Relaxed structures from a DFT study of these cases:
- interstitial S in ScAl (Pm-3m)
- a neutral Al vacancy in ScAl (Pm-3m)
- S trapped at a vacancy of Al in ScAl (Pm-3m)
- a neutral Sc vacancy in ScAl (Pm-3m)
- S trapped at a vacancy of Sc in ScAl (Pm-3m)
- S migration by the interstitial mechanism in ScAl (Pm-3m)

They can include metastable forms, forms that only their symmetry keeps from distorting, and reference structures, such as a clean host or a free molecule. Many lattices were held, and may come from another functional. Learned potentials proposed many of the starting structures, and made any amorphous part.

A supercell (54 Al, 1 S and 54 Sc atoms), relaxed in r2SCAN:
109
Lattice="10.1124 0 10.1124 0 10.1124 10.1124 0 -10.1124 10.1124" pbc="T T T"
Al 1.685 1.619 5.023
Al 1.684 -1.691 5.101
Sc 0.021 3.371 6.72
Sc 3.348 3.371 6.721
Sc 0.021 -6.741 6.764
Sc 3.386 0.006 6.759
Al 1.684 -1.679 8.384
Al 5.112 -1.668 8.372
Al 1.684 1.687 8.43
Al 5.055 1.721 8.43
Al 1.684 5.055 8.43
Al 1.684 -4.989 8.461
Sc 3.445 -3.285 10.034
Sc 3.379 0.001 10.104
Sc 6.723 0.005 10.101
Sc 0.006 3.371 10.119
Sc 3.365 3.371 10.117
Sc 6.763 3.371 10.14
Al 1.689 -8.959 11.799
S 1.684 -6.741 11.799
Al 5.016 -4.985 11.798
Al 1.689 -4.523 11.799
Al 1.687 -1.698 11.799
Al 5.094 -1.682 11.798
Al 8.387 -1.688 11.798
Al 8.464 1.616 11.799
Al 1.686 1.674 11.799
Al 5.051 1.688 11.799
Al 1.687 5.068 11.798
Al 5.051 5.054 11.798
Al 1.687 8.44 11.799
Sc 3.402 -6.741 13.518
Sc 6.759 -3.376 13.496
Sc 10.104 -3.371 13.492
Sc 3.379 0.001 13.494
Sc 6.722 0.005 13.496
Sc 0.005 3.371 13.479
Sc 3.366 3.371 13.48
Sc 6.763 3.371 13.457
Sc 10.079 3.372 13.517
Sc 3.38 6.741 13.493
Sc 6.722 6.737 13.496
Sc 3.445 -3.285 13.563
Sc 10.039 -0.085 13.559
Sc 3.445 10.026 13.563
Al 1.685 -4.989 15.136
Al 5.072 -8.418 15.183
Al 5.072 -5.065 15.184
Al 8.428 -5.091 15.164
Al 1.684 -1.68 15.213
Al 5.113 -1.669 15.225
Al 8.371 -1.701 15.222
Al 1.684 1.687 15.167
Al 5.056 1.721 15.166
Al 8.41 1.694 15.181
Al 5.055 5.022 15.167
Al 8.41 5.049 15.182
Al 1.684 5.055 15.167
Al 5.112 8.411 15.225
Sc 10.095 -3.376 16.837
Sc 3.386 0.006 16.837
Sc 3.386 6.736 16.838
Sc 6.742 -10.068 16.854
Sc 6.742 -6.741 16.855
Sc 3.386 -3.376 16.872
Sc 6.742 -3.415 16.855
Sc 6.742 0.045 16.855
Sc 10.095 0.006 16.871
Sc 3.348 3.371 16.876
Sc 6.742 3.371 16.855
Sc 6.742 6.698 16.856
Sc 10.095 6.736 16.872
Al 8.411 -8.419 18.528
Al 5.055 -5.091 18.543
Al 8.411 -5.064 18.528
Al 1.684 -1.691 18.496
Al 5.112 -1.701 18.484
Al 8.371 -1.67 18.487
Al 5.072 1.695 18.526
Al 8.429 1.721 18.545
Al 5.072 5.047 18.526
Al 8.428 5.021 18.546
Al 8.371 8.412 18.487
Al 1.684 1.619 18.573
Sc 10.039 -3.285 20.15
Sc 3.445 -0.086 20.147
Sc 10.079 -6.741 20.192
Sc 3.379 -3.371 20.216
Sc 6.722 -3.375 20.213
Sc 6.759 0.005 20.213
Sc 10.104 0 20.218
Sc 3.402 3.371 20.191
Sc 6.759 6.737 20.213
Sc 10.104 6.742 20.217
Sc 10.039 10.028 20.151
Sc 6.718 3.371 20.253
Al 8.463 -4.986 21.91
Al 5.094 -1.688 21.911
Al 8.387 -1.682 21.911
Al 5.016 1.615 21.911
Al 8.431 1.688 21.911
Al 8.43 5.054 21.91
Sc 6.759 0.005 23.609
Sc 10.104 0 23.604
Sc 6.718 3.371 23.568
Sc 10.038 -3.285 23.672
Al 8.371 -1.67 25.335
Al 8.428 1.721 25.276
Sc 10.095 0.006 26.949

A supercell (53 Al, 1 S and 54 Sc atoms), relaxed in r2SCAN:
108
Lattice="10.1124 0 10.1124 0 10.1124 10.1124 0 -10.1124 10.1124" pbc="T T T"
Sc 0.015 -3.372 3.388
Sc 0.034 0.054 3.405
Sc 3.337 0.054 3.404
Al 1.686 -1.638 5.056
S 1.685 2.839 5.057
Sc 0.015 -3.371 6.725
Sc 3.357 -3.371 6.726
Sc 0.034 0.054 6.708
Sc 3.338 0.054 6.708
Sc 3.389 3.314 6.761
Al 1.686 -5.066 8.42
Al 1.685 -1.665 8.408
Al 5.026 -1.684 8.394
Al 1.686 5.044 8.413
Al 1.686 1.662 8.49
Al 5.084 1.659 8.455
Sc 0.014 -3.371 10.106
Sc 3.358 -3.37 10.106
Sc 6.742 -3.347 10.113
Sc 3.385 -0.03 10.129
Sc 6.743 -0.041 10.113
Sc 3.393 3.385 10.112
Sc 0.014 6.742 10.119
Sc 3.358 6.742 10.119
Al 1.685 -8.449 11.736
Al 1.686 -5.069 11.812
Al 5.059 -5.036 11.798
Al 1.685 -1.691 11.813
Al 5.044 -1.703 11.813
Al 8.459 -1.685 11.832
Al 1.686 1.692 11.771
Al 5.078 1.679 11.775
Al 8.4 1.66 11.771
Al 1.686 5.046 11.805
Al 5.054 5.082 11.803
Al 1.685 8.447 11.817
Sc 3.388 -6.799 13.465
Sc 3.379 -3.373 13.477
Sc 6.748 -3.37 13.5
Sc 0.002 0.018 13.484
Sc 3.369 0.018 13.483
Sc 6.725 -0.026 13.471
Sc 10.096 3.316 13.465
Sc 3.384 3.358 13.47
Sc 6.742 3.382 13.463
Sc 3.357 6.741 13.5
Sc 6.736 6.742 13.5
Al 5.114 -8.452 15.169
Al 5.043 -5.072 15.169
Al 8.432 -5.07 15.169
Al 1.686 -4.934 15.17
Al 1.686 -1.683 15.169
Al 5.04 -1.688 15.168
Al 8.447 -1.662 15.169
Al 1.686 1.706 15.169
Al 5.079 1.692 15.169
Al 8.369 1.662 15.169
Al 1.687 5.011 15.169
Al 5.051 5.043 15.169
Al 8.441 5.04 15.169
Al 5.037 8.451 15.168
Sc 6.748 -3.37 16.837
Sc 6.736 6.743 16.837
Sc 10.1 -6.754 16.868
Sc 6.741 -6.731 16.875
Sc 3.379 -3.372 16.861
Sc 0.002 0.018 16.854
Sc 3.369 0.018 16.854
Sc 6.725 -0.026 16.866
Sc 10.095 3.315 16.873
Sc 3.384 3.358 16.868
Sc 6.742 3.381 16.875
Sc 10.105 6.74 16.86
Sc 6.759 10.086 16.866
Al 5.059 -5.035 18.54
Al 8.43 -5.031 18.534
Al 1.685 -1.691 18.525
Al 5.044 -1.703 18.526
Al 8.459 -1.685 18.506
Al 5.053 5.082 18.534
Al 8.424 5.077 18.54
Al 8.44 8.409 18.525
Al 8.406 -8.433 18.562
Al 1.686 1.692 18.567
Al 5.078 1.678 18.563
Al 8.4 1.659 18.567
Sc 6.742 -6.716 20.225
Sc 10.091 -6.727 20.225
Sc 6.742 -3.347 20.225
Sc 3.385 -0.03 20.209
Sc 6.743 -0.041 20.225
Sc 10.099 -0.029 20.241
Sc 3.393 3.385 20.225
Sc 6.742 3.396 20.225
Sc 10.091 3.386 20.224
Sc 10.099 10.083 20.209
Al 8.425 -5.035 21.91
Al 5.026 -1.685 21.944
Al 8.44 -1.704 21.925
Al 5.084 1.66 21.883
Al 8.406 1.679 21.888
Al 8.43 5.082 21.916
Sc 10.105 -3.373 23.59
Sc 6.759 -0.026 23.583
Sc 6.741 3.381 23.576
Sc 10.1 3.358 23.583
Al 8.444 -1.688 25.281
Al 8.405 1.692 25.281

A supercell (54 Al, 1 S and 53 Sc atoms), relaxed in r2SCAN:
108
Lattice="10.1124 0 10.1124 0 10.1124 10.1124 0 -10.1124 10.1124" pbc="T T T"
Sc -0.001 -0.002 2.606
Sc 0 -3.386 3.387
Sc 3.386 0 3.387
Sc 0.001 3.387 3.388
Al 1.654 -1.654 4.924
Al 1.652 1.653 4.925
Sc -0.001 -0.001 6.634
Sc 0 -6.726 6.725
Sc 6.725 0 6.725
Sc 0 6.726 6.726
Sc -0.001 -3.346 6.766
Sc 3.317 -3.319 6.79
Sc 3.347 0 6.763
Sc -0.001 3.345 6.766
Sc 3.317 3.318 6.79
Al 5.186 -1.662 8.449
Al 5.186 1.662 8.449
Al 1.658 -5.187 8.453
Al 1.638 -1.635 8.483
Al 1.638 1.634 8.482
Al 1.66 5.187 8.451
Sc -0.001 -7.493 10.114
Sc -0.001 -3.488 10.113
Sc 3.353 -3.354 10.112
Sc 6.722 -3.39 10.113
Sc 0 0 10.113
Sc 3.495 0 10.113
Sc 7.496 0 10.113
Sc 3.352 3.353 10.113
Sc 6.72 3.39 10.113
Sc 0 3.49 10.112
Sc 3.391 6.721 10.112
Sc -0.001 7.496 10.111
Al 1.638 -1.635 11.743
Al 1.638 1.635 11.742
Al 1.659 -5.188 11.771
Al 5.055 -5.057 11.769
Al 5.186 -1.663 11.777
Al 5.186 1.663 11.777
Al 5.055 5.055 11.77
Al 1.659 5.186 11.773
Al 1.935 -8.178 12.045
Al 8.175 -1.937 12.047
Al 8.177 1.936 12.047
Al 1.936 8.175 12.046
Sc 3.316 -3.32 13.435
Sc 3.316 3.318 13.436
Sc 0 -3.346 13.46
Sc 3.347 -0.001 13.462
Sc 6.725 0 13.5
Sc 0 3.345 13.459
Sc 3.495 -6.615 13.613
Sc 6.615 -3.5 13.614
Sc 0 -0.001 13.591
Sc 6.616 3.499 13.614
Sc 3.497 6.613 13.614
Al 8.457 -1.655 15.036
Al 8.459 1.654 15.036
Al 5.056 -8.464 15.169
Al 1.645 -5.056 15.17
Al 5.055 -5.058 15.168
Al 8.468 -5.056 15.168
Al 5.056 -1.649 15.168
Al 5.056 1.649 15.168
Al 1.644 5.056 15.169
Al 5.055 5.055 15.169
Al 8.467 5.056 15.17
Al 5.055 8.464 15.168
Al 1.654 -1.654 15.302
Al 1.653 1.652 15.302
Sc 6.616 -6.613 16.724
Sc 3.498 -3.499 16.723
Sc 3.496 3.498 16.725
Sc 6.614 6.613 16.723
Sc 3.388 0 16.837
Sc 6.795 -3.32 16.902
Sc 6.765 0 16.875
Sc 6.794 3.318 16.902
Al 8.176 -8.176 18.292
Al 1.937 -1.937 18.29
Al 1.934 1.935 18.292
Al 8.175 8.176 18.29
Al 8.453 -5.187 18.566
Al 5.055 -5.057 18.567
Al 4.926 -1.662 18.562
Al 8.473 -1.635 18.595
Al 8.473 1.634 18.595
Al 4.926 1.661 18.562
Al 5.056 5.056 18.568
Al 8.452 5.187 18.564
Sc 6.758 -3.355 20.225
S 0.001 0 20.223
Sc 2.619 -0.002 20.225
Sc 6.618 -0.001 20.226
Sc 3.391 3.389 20.224
Sc 6.759 3.353 20.225
Al 8.453 -5.188 21.885
Al 4.926 -1.662 21.888
Al 8.474 -1.636 21.855
Al 8.474 1.635 21.855
Al 4.926 1.662 21.887
Al 8.453 5.186 21.886
Sc 6.794 -3.319 23.547
Sc 6.795 3.318 23.547
Sc 6.765 0 23.574
Al 8.458 -1.655 25.413
Al 8.459 1.654 25.413
Sc 10.11 0 27.73

A supercell (54 Al, 1 S and 53 Sc atoms), relaxed in r2SCAN:
108
Lattice="10.1124 0 10.1124 0 10.1124 10.1124 0 -10.1124 10.1124" pbc="T T T"
Sc 0.013 0.011 3.557
Al 1.798 -1.669 5.095
Al 1.734 1.73 5.092
Sc 0.038 -3.39 6.709
Sc 3.386 0.035 6.771
Sc 3.352 3.349 6.833
Sc 0.038 3.383 6.77
Al 1.687 -1.682 8.407
Al 5.139 -1.667 8.356
Al 1.688 -4.996 8.504
Al 1.634 1.632 8.478
Al 5.07 1.701 8.478
Al 1.704 5.067 8.477
Sc 3.422 -3.294 10.112
Sc 6.85 -3.264 10.113
Sc 3.392 -0.037 10.112
Sc 6.762 0.019 10.112
Sc 3.333 3.33 10.112
Sc 0.021 6.758 10.112
Al 1.428 -8.686 11.601
Al 5.035 -5.08 11.684
Al 1.689 -4.996 11.72
Al 1.634 1.633 11.746
Al 5.07 1.701 11.746
Al 5.031 5.029 11.699
Al 1.704 5.067 11.747
Al 1.687 -1.682 11.817
Al 8.56 1.568 11.775
Al 1.569 8.559 11.774
Al 5.139 -1.667 11.868
Al 8.375 -1.739 12.271
Sc 3.3 -6.815 13.324
Sc 3.34 -10.068 13.414
Sc 0.047 -6.774 13.415
Sc 3.353 3.349 13.391
Sc 6.712 -6.724 13.46
Sc 0.038 -3.391 13.515
Sc 3.39 -3.401 13.459
Sc 3.386 0.035 13.453
Sc 0.038 3.383 13.454
Sc 6.739 3.377 13.459
Sc 3.379 6.738 13.458
Sc 6.662 6.66 13.512
Sc 6.627 -3.488 13.566
Sc 6.728 0.126 13.551
Sc 0.129 6.725 13.551
Al 4.972 -8.341 15.139
Al 1.775 -5.142 15.14
Al 1.798 -1.669 15.129
Al 1.734 1.731 15.132
Al 4.915 -5.199 15.164
Al 8.464 -5.106 15.17
Al 8.354 -1.761 15.179
Al 5.008 -1.65 15.17
Al 4.972 1.771 15.197
Al 8.445 1.796 15.207
Al 4.915 4.914 15.173
Al 1.775 4.97 15.197
Al 8.464 5.006 15.167
Al 5.008 8.462 15.167
Sc 0.013 0.011 16.667
Sc 6.728 -9.986 16.785
Sc 6.662 -3.452 16.825
Sc 0.129 -3.387 16.786
Sc 6.724 0.035 16.822
Sc 10.099 -0.016 16.846
Sc 6.627 6.625 16.77
Sc 6.739 -6.735 16.878
Sc 3.379 -3.375 16.879
Sc 3.34 0.044 16.923
Sc 0.047 3.338 16.922
Sc 6.713 3.388 16.877
Sc 3.39 6.712 16.878
Sc 3.3 3.297 17.012
Al 8.376 8.374 18.065
Al 8.375 -1.74 18.445
Al 8.437 -5.016 18.513
Al 5.099 -1.678 18.514
Al 8.432 1.686 18.519
Al 8.448 5.136 18.467
Al 8.56 -8.544 18.561
Al 5.031 -5.083 18.637
Al 1.569 -1.554 18.563
Al 5.119 1.686 18.617
Al 1.428 1.426 18.735
Al 5.034 5.032 18.652
Sc 6.844 -6.798 20.224
Sc 10.076 -6.685 20.224
Sc 6.739 -3.376 20.224
Sc 3.315 -3.271 20.224
Sc 10.078 -3.313 20.224
Sc 10.054 -0.06 20.225
Sc 3.43 -0.038 20.224
Sc 6.802 -0.036 20.224
Sc 3.257 3.255 20.224
Sc 6.821 3.42 20.224
Sc 10.077 3.39 20.225
S 8.786 8.783 20.224
Al 5.119 1.686 21.832
Al 8.437 -5.017 21.936
Al 5.099 -1.678 21.935
Al 8.432 1.686 21.93
Al 8.375 -1.74 22.004
Al 8.448 5.136 21.982
Sc 6.724 0.035 23.627
Sc 10.099 -0.016 23.603
Al 8.445 1.796 25.241
Al 8.354 -1.761 25.27

A supercell (54 Al, 1 S and 53 Sc atoms), relaxed in r2SCAN:
108
Lattice="10.1124 0 10.1124 0 10.1124 10.1124 0 -10.1124 10.1124" pbc="T T T"
Al 1.579 -1.578 4.935
Al 1.637 1.608 4.963
Sc 0.013 -3.369 6.743
Sc 0.023 -0.021 6.745
Sc 3.369 -0.011 6.742
Sc 3.372 3.313 6.744
Sc 0.056 3.379 6.74
Sc 3.298 -3.297 6.816
Al 1.665 1.657 8.45
Al 1.691 5.06 8.43
Al 1.579 -5.175 8.538
Al 1.629 -1.627 8.484
Al 5.174 -1.578 8.534
Al 5.151 1.603 8.475
Sc 0.022 -3.364 10.092
Sc 3.369 -3.367 10.104
Sc 3.366 -0.02 10.092
Sc 3.379 3.374 10.062
Sc 0.013 6.799 10.102
Sc 6.755 3.357 10.18
Sc 7.138 0.207 10.316
Al 1.634 -5.151 11.713
Al 5.149 -1.63 11.717
Al 1.782 -8.42 11.801
Al 5.069 -5.066 11.765
Al 8.427 -1.78 11.804
Al 1.664 -1.662 11.767
Al 1.73 1.687 11.798
Al 4.906 1.665 11.781
Al 1.71 5.044 11.774
Al 5.026 5.088 11.769
Al 1.639 8.473 11.817
S 8.136 1.979 12.078
Sc 9.901 0.215 13.089
Sc 3.372 -3.371 13.419
Sc 3.373 -6.713 13.506
Sc 6.728 -6.727 13.5
Sc 0.055 -3.376 13.487
Sc 6.715 -3.37 13.506
Sc 3.373 -0.053 13.489
Sc 6.756 0.067 13.47
Sc 0.024 3.363 13.476
Sc 3.385 3.396 13.508
Sc 10.047 3.36 13.467
Sc 0.024 6.716 13.461
Sc 6.718 6.73 13.508
Sc 3.346 6.767 13.49
Sc 6.677 3.441 13.552
Al 8.51 -1.637 15.073
Al 5.065 -8.455 15.159
Al 8.456 -5.064 15.158
Al 1.693 -5.05 15.175
Al 5.031 -5.029 15.193
Al 1.689 -1.69 15.174
Al 5.05 -1.69 15.174
Al 1.71 1.666 15.162
Al 5.023 1.657 15.2
Al 1.701 5.068 15.178
Al 4.98 5.132 15.242
Al 8.457 5.088 15.203
Al 5.044 8.415 15.177
Al 8.444 1.673 15.323
Sc 6.737 -0.053 16.848
Sc 0.025 3.355 16.832
Sc 6.712 3.4 16.845
Sc 6.714 -6.712 16.854
Sc 0.009 -3.351 16.877
Sc 3.367 -3.364 16.862
Sc 6.802 -3.369 16.855
Sc 0.015 -0.012 16.916
Sc 3.35 -0.008 16.877
Sc 3.348 3.384 16.881
Sc 6.73 6.768 16.879
Al 8.42 -8.421 18.437
Al 5.051 -5.048 18.537
Al 5.054 -1.687 18.54
Al 5.066 1.661 18.516
Al 8.427 1.687 18.489
Al 8.448 5.05 18.516
Al 5.046 5.071 18.533
Al 8.508 -5.148 18.59
Al 1.659 -1.659 18.567
Al 8.457 -1.663 18.562
Al 1.645 1.702 18.583
Al 8.414 8.468 18.581
Sc 6.738 -3.374 20.175
Sc 3.35 -3.347 20.221
Al 0.04 -0.04 20.189
Sc 3.312 -0.012 20.215
Sc 6.737 0.007 20.23
Sc 3.394 3.348 20.203
Sc 6.751 3.362 20.201
Sc 10.106 3.378 20.229
Sc 6.766 6.725 20.204
Sc 10.066 0.048 20.271
Sc 9.904 -7.141 20.428
Al 8.448 -4.906 21.891
Al 5.068 -1.706 21.89
Al 8.428 -1.729 21.912
Al 5.062 1.693 21.918
Al 8.398 1.716 21.941
Al 8.419 5.052 21.918
Sc 3.394 -0.019 23.574
Sc 6.752 -0.022 23.59
Sc 10.109 0.006 23.604
Al 8.452 -1.71 25.274
Al 8.422 1.693 25.283
Sc 6.761 -0.025 26.942
